Computed values

crystal, system, functional, remark, Ru-O bond length in the transition state (breaking bond) [Å], C···O distance in the TS geometry (bond making) [Å], "ν_imag of the transition state (magnitude, slab frozen) [1/cm]", net Bader charge of the adsorbate at the transition state [e], ZPE(TS) − ZPE(reactant state) [eV]
the reaction Ru(acac)3* + O* → Ru(acac)2* + CH3C(O)2CHC(CH3)O* on Ru(10-15), acac: acetylacetonate, rev-vdW-DF2, "the saddle is only one stage's, and another may be higher; the barrier may be far too high, as the path may not begin at the reactant's lowest pose; DFT didn't follow the whole path", 2.67, 1.49, 153, -1.92, -0.02